DFT results

Compound, System, Theory, Remark, Maximum harmonic vibrational wavenumber of H [1/cm], Bader charge of H [e]
hydrogen–vacancy complex (one H in V_O) in low-density amorphous InGaZnO₄ with ρ = 5.24 g/cm³, "q = -1, d(H–Ga) = 1.58 Å, d(H–Zn) = 2.07 Å, d_min(H···O) = 2.84 Å", r2SCAN meta-GGA, a learned potential made the glass; this method's wavenumbers just missed their lab check, 1792, -0.42